DFT results

At the HSE06 + Boltzmann transport with a constant relaxation time level, Pd$_2$Y$_3$ (R$\bar{3}$) (structure optimized with r2SCAN) (remark: the same calculation in r2SCAN missed its lab check on Hall coefficients for a constant mean free path; a lower, magnetic state may exist) shows an ordinary weak-field Hall coefficient at 295 K (negative if electron-like) (field along a) of -3.27 ×10⁻¹⁰ m³/C, an ordinary weak-field Hall coefficient at 295 K (negative if electron-like) (field along c) of -0.849 ×10⁻¹⁰ m³/C and an ordinary weak-field Hall coefficient at 295 K (negative if electron-like) (averaged over directions) of -2.46 ×10⁻¹⁰ m³/C.

According to BEEF-vdW on rev-vdW-DF2 geometries, an ordered monolayer of the phosphonic acid C11H25O3P (R-PO(OH)2 → RPO3H* + H*, R = undecyl, H* on a surface anion) on adsorbate-free anatase TiO$_2$(101) (2-molecule cell, 5.17 molecules/nm²) (remark: not checked against measurements; protons moved, so the layer isn't quite the equation's product) has a reaction energy per molecule (from the uncoated surface and the gas, negative if favourable) of -1.93 eV.

According to r²SCAN+rVV10, fluorinated bixbyite In2O3(111), with 3.4 bridging F per nm², after replacing 2.3 O per nm² by 2 F each (1.78 nm² cell) (remark: a rebuilt layer, which a real surface needn't reach) has a shift of the vacuum level from the unmodified surface (against the potential deep in the slab) of 0.31 eV.

At the harmonic transition-state theory on r²SCAN+rVV10//rev-vdW-DF2 level, the surface reaction H$_2$O(ads) + F(ads) → HF(ads) + OH(ads) on Mo(321) (remark: the same calculation in rev-vdW-DF2 missed its lab check on barriers) shows a log10 of the forward rate constant in s⁻¹ (200 °C, per site at unit coverages) of 5.9, a log10 of the forward rate constant in s⁻¹ (300 °C, per site at unit coverages) of 7.0, a log10 of the forward rate constant in s⁻¹ (400 °C, per site at unit coverages) of 7.7 and a log10 of the backward rate constant in s⁻¹ (300 °C, per site at unit coverages) of 10.4.

According to ωB97M-V//ωB97X-D3(BJ), the CBrI$_2$ + F channel of gas-phase CFBrI$_2$ dissociation (remark: not checked against measurements) has a bond dissociation energy at 0 K of 4.35 eV.

According to r²SCAN on r²SCAN+rVV10 geometries, a Cl atom (in Cl3Hf; bonded to Hf; Cl-Hf 2.33 Å) of reacted HfCl4 (split into Cl3Hf (on F and O) and Cl (on Al)) on amorphous Al$_2$O$_3$ with a surface fluorine density of 7.2 nm⁻² (surface coverage 0.90 nm⁻²) (remark: one small patch, and a learned potential made the glass; the surface is metastable, as it has a lower form; other products may be lower) has a Bader charge of Cl (ground state) of -0.60 e, a Bader charge of Cl (with the core hole, counting its charge) of 0.08 e and an adsorbate's gain of Bader electrons with the core hole (which overstates the charge transfer) of 0.14.

At the rev-vdW-DF2 level, SiH2(NMe2)2 adsorbed on bare cubic TaN(100), distorted (coverage 0.65 per nm², intact) (remark: the same calculation in r2SCAN+rVV10 missed its lab check; the thin slab distorts; the surface is metastable, as it has a lower form) shows an adsorption energy (negative if bound) of -2.66 eV.

At the binary-encounter-Bethe (BEB) theory on Hartree-Fock orbitals with an ωB97M-V threshold level, gaseous CoOI2 (name: diiodooxocobalt) (remark: not checked against measurements; its ionization threshold is unsure; Hartree-Fock's electronic state may differ from DFT's; a ground state's spin is unsure) shows an electron-impact ionization rate coefficient (Maxwellian electrons, kT = 2 eV) of 5.1e-16 m³/s, an electron-impact ionization rate coefficient (Maxwellian electrons, kT = 3 eV) of 3.9e-15 m³/s, an electron-impact ionization rate coefficient (Maxwellian electrons, kT = 5 eV) of 2.3e-14 m³/s and an electron-impact ionization rate coefficient (Maxwellian electrons, kT = 10 eV) of 1.1e-13 m³/s.

At the r²SCAN on HSE06 geometries level, F on O's site next to interstitial H in α-quartz SiO2 (P3221) (charge -1, spin 1/2, about C1 symmetry, nucleus: Si with 3 O at 1.64 to 1.66 Å, 1 H at 1.82 Å and 1 Si at 2.58 Å, with the most spin) (remark: this charge is never the stable one; the isotropic part lacks core polarization) shows an isotropic ²⁹Si hyperfine coupling a of -777 MHz and an axial ²⁹Si hyperfine coupling b (A∥ = a + 2b) of -38.0 MHz.

At the HSE06 on r²SCAN geometries level, a Zn atom (bonded to 4 O; 3.53 Å from the defect) at an O vacancy holding two H (charge 0; as two H on metals; the missing O was bonded to 2 In and 1 Zn; nearest metals In at 2.0 Å, Zn at 2.1 Å, In at 2.1 Å, Zn at 3.6 Å and Zn at 3.6 Å) in amorphous InGaZnO4 of low density (5.53 g/cm³) (remark: such values missed their lab check; a learned potential made the glass) shows a quadrupole coupling C_Q of ⁶⁷Zn of 36.5 MHz.

At the scalar-relativistic r²SCAN level, the nitrogen–technetium neutral-atom pair in isolation (lowest electronic state found, unrestricted calculation) shows a net number of unpaired spins (1 Å apart) of 2, a net number of unpaired spins (1.1 Å apart) of 2, a net number of unpaired spins (1.2 Å apart) of 2, a net number of unpaired spins (1.3 Å apart) of 2 and a net number of unpaired spins (1.4 Å apart) of 2.

According to HSE06 on r²SCAN geometries, an H atom (neighbours Ga at 1.62 Å (which has 3 O), In at 2.01 Å (5 O); nearest O at 2.65 and 2.71 Å) at an O vacancy holding one H (charge +1; as H on metal; the missing O was bonded to 1 In and 2 Ga; nearest metals Ga at 1.7 Å, In at 2.2 Å, Ga at 2.8 Å, In at 3.4 Å and Ga at 3.6 Å) in amorphous ternary oxide containing indium and gallium in a mole ratio of 1 to 1 (remark: such values missed their lab check, which had only other elements; a learned potential made the glass; includes a lasting rearrangement of the glass) has a quadrupole coupling C_Q of ²H of 0.083 MHz and a field-gradient asymmetry η of 0.18.

At the detailed balance with unit sticking on optB88-vdW//rev-vdW-DF2 level, O2 adsorbed on Si-terminated ZrSi2(021) (axes c < a < b) (remark: the same calculation in rev-vdW-DF2 missed its lab check on binding energies; some starts fell apart, so it may be short-lived) shows a log10 of the desorption rate constant in s⁻¹ (200 °C) of -14.9, a log10 of the desorption rate constant in s⁻¹ (300 °C) of -9.5 and a log10 of the desorption rate constant in s⁻¹ (400 °C) of -5.7.

At the B3LYP-D4/C-PCM level, the third transition state (TS3) on the pathway in which HF$_2$⁻ attacks SiH$_2$F-GeH$_3$ (a cluster representing SiGe) in water and cleaves its Si–Ge bond (3 further explicit waters, etchant at 1 mol/L, associative path; at this point: Si-F forms and H transfer) shows a Si-Ge distance (bond to the leaving group) of 4.342 Å, a magnitude of the imaginary frequency of 67 cm-1, a Si-F distance (forming bond) of 2.429 Å and an angle between the forming bond and the bond to the leaving group of 86 degrees.

According to rev-vdW-DF2, adsorbed cyclic CH(SiCl$_3$)CHCHCHCH on the CoSi(100) surface exposing both Co and Si has a shortest bond from adsorbate Cl to surface Co of 2.48 Å, a shortest bond from adsorbate C to surface Co of 2.06 Å, a shortest bond from adsorbate C to surface Si of 2.41 Å, a longest Cl-Si bond length within the adsorbate of 2.11 Å, a Si-C bond length within the adsorbate of 1.85 Å and a longest C-C bond length within the adsorbate of 1.53 Å.

According to GGA-PBEsol, tetragonal (P42/nmc) ZrO2 with La on 6.25% of the cation sites, Ti on 3.12% of the cation sites and compensating vacancies on 1.56% of the O sites (stress-free, one quasi-random Zr29La2TiO63 cell) (remark: not checked against measurements) has a shortest edge of the pseudocubic cell of 5.108 Å, a middle edge of the pseudocubic cell of 5.113 Å and a longest edge of the pseudocubic cell of 5.182 Å.

According to r²SCAN+rVV10, a 5-layer stack of GaS in AbbA BccB CaaC AbbA BccB stacking (site letters run upward through the stack, cations lowercase and anions uppercase) (remark: not checked against measurements) has a mean electrostatic potential at layer 2's atoms minus layer 1's (from the bottom) of -4.1 mV, an electron transfer upward from layer 1 to layer 2 of 0.48 ×10¹² cm⁻², a mean electrostatic potential at layer 3's atoms minus layer 2's (from the bottom) of -10.2 mV, an electron transfer upward from layer 2 to layer 3 of 0.51 ×10¹² cm⁻², a mean electrostatic potential at layer 4's atoms minus layer 3's (from the bottom) of -10.8 mV and an electron transfer upward from layer 3 to layer 4 of 0.51 ×10¹² cm⁻².

According to optB88-vdW//rev-vdW-DF2, Al(CH$_3$)$_2$Cl(a) → Al(CH$_3$)$_2$(a) + Cl(a) on RhAl(110)-Al/Rh (remark: the same calculation in rev-vdW-DF2 missed its lab check; the top lies below the separated reactants or products) has an activation barrier from the adsorbed reactant of 0.12 eV and an energy of the transition state relative to the gas-phase reactant of -1.45 eV.

According to rev-vdW-DF2, BPd$_3$ (Pnma) has a shortest B-B distance of 3.284 Å, a shortest B-Pd distance of 2.149 Å and a shortest Pd-Pd distance of 2.732 Å.

At the r²SCAN + one-dimensional multiphonon theory with HSE06 coupling level, Rh$_{\mathrm{i}}$ in monoclinic HfO$_2$ (P2$_1$/c) (spin-polarized, total moment 0 μB at charge state +3 and 1 μB at charge state +2) (remark: a lower electronic state was found; the host also self-traps holes; the repulsion is overstated; depends on where the coupling is taken; such values missed their lab check badly, and real capture can be far faster) shows a direct multiphonon capture cross-section at 300 K (hole capture at charge +2) of 4.3e-24 cm².

At the PBE0-D3(BJ)//ωB97X-D3(BJ) level, the reactant complex of the gas-phase reaction Mo(MeCp)(CO)2(NO) + Si(NH2)4 → Mo(NH2)(CO)2(NO) + Si(NH2)3(cyclo[C(CH3)CHCHCHCH]) (singlet; second reactant: a molecular model of an amino group; surface modeled: silicon nitride) (remark: not checked against measurements) shows an enthalpy at 298 K relative to the separated reactants of -25.4 kJ/mol.

At the optB88-vdW//PBE0-D3(BJ) level, the gas-phase reaction SiH2(CH3)2 → SiHCH3 + CH4 (remark: the same calculation in ωB97M-V missed its lab check on main-group barriers) shows an activation enthalpy at 298 K (one step) of 279.5 kJ/mol.

At the r²SCAN+rVV10 on rescaled rev-vdW-DF2 geometries level, Hf in place of one Rh atom 3.3 Å below the Si-terminated MnP-type RhSi(011) surface (axes b < a < c) (remark: the same calculation in rev-vdW-DF2 missed its lab check on pure metals) shows a substitution energy (Hf taken from solid Hf, Rh returned to solid Rh) of 1.22 eV.

According to GGA-PBEsol, the band of the wag of SiH2 bonded to Cl and Si (one mode per cell) at the reacting site after the step SiH2Cl2(g) → SiH2Cl* + Cl* (at the two atoms of one dimer (bare Si and bare Si)) on Si(001)-(2×1) slab with the remaining surface sites passivated by hydrogen (cell area 2.4 nm²) (remark: the product may have lower forms) has a harmonic wavenumber of 754 cm-1.

At the ωB97M-V//r²SCAN+rVV10 level, the H$_2$S adsorption complex on OH-covered amorphous Ta$_2$O$_5$, with 4.7 OH groups/nm² (molecular adsorption, coverage 0.79 nm⁻²) (remark: not checked against measurements; one small patch, and a learned potential made the glass; the surface is metastable, as it has a lower form) shows an adsorption energy (negative if bound) of -0.60 eV.

At the LAK on r²SCAN geometries level, an O atom (bonded to 3 Ga at 1.83 to 2.01 Å) in amorphous Ga2O3 (defect-free, quenched sample 3) (remark: such values missed their lab check; a learned potential made the glass) shows a quadrupole coupling C_Q of ¹⁷O of 5.54 MHz.

At the r²SCAN+rVV10 level, a C atom (in C4H10Al; bonded to 3 H and C; one of 2 alike) of reacted AlEt3 (split into C4H10Al (on Ni) and C2H5 (on Si)) on NiSi(010) (clean surface, Pnma indexing, b = shortest axis) (surface coverage 0.89 nm⁻²) (remark: the thin slab distorts; the surface is metastable, as it has a lower form; other products may be lower) shows a bond length C-H of 1.09 Å, a bond length C-C of 1.53 Å and a height above the adsorbate-free surface's top heavy atom of 3.5 Å.

According to r²SCAN, an O atom (bonded to 1 In, 1 Ga and 2 Zn; 3.57 Å from the defect) at interstitial H (charge -1; as a hydroxyl; nearest metals Zn at 2.4 Å, In at 2.7 Å, In at 2.8 Å, Ga at 2.8 Å and Ga at 3.0 Å) in In-Ga-Zn oxide (amorphous, 1:3:2 metal atomic ratio) (remark: not checked against measurements; a learned potential made the glass; it may ionize in a larger cell; metals trap two of the electrons, and in HSE06 such forms are almost never as stable as charge +1; without the cell's charged background, about 0.2 eV higher per unit of positive charge; with the core hole its sign may differ) has an initial-state O 1s binding-energy shift (relative to its element's mean in the defect-free film) of 0.14 eV and an initial-state O 1s binding-energy shift (relative to the same atom without the defect) of 0.06 eV.

According to PBE0-D3(BJ)//ωB97X-D3(BJ), the gas-phase ion-pair formation e⁻ + Al(iBu) → Al⁺ + iBu⁻ + e⁻ (remark: not checked against measurements) has a thermochemical threshold energy at 0 K of 8.85 eV.

At the optB88-vdW//rev-vdW-DF2 level, CH$_2$C(CH)CH$_2$ on the Al/Ir-terminated (110) surface of IrAl (remark: the same calculation in rev-vdW-DF2 missed its lab check) shows a formation energy (against CH4(g) and H2(g)) of 4.18 eV.

At the r²SCAN+rVV10 level, scandium- and phosphorus-doped TiO$_2$ anatase (1 Sc and 1 P in place of titanium in 8 formula units) (stress-free Cm structure, most stable atomic arrangement found) (remark: not checked against measurements) shows a mean bond length of Ti of 1.930 Å, an effective coordination number of Ti of 5.7, a mean bond length of Sc of 2.093 Å, an effective coordination number of Sc of 5.5, a mean bond length of P of 1.638 Å and an effective coordination number of P of 4.7.

According to optB88-vdW//rev-vdW-DF2, CH3CH2C(O)CHCCHCH(ads) → CH3CH2C(O)CHCCHC(ads) + H(ads) on the Ir(211) surface (remark: not checked against measurements) has a reaction energy (each species adsorbed separately) of -0.16 eV.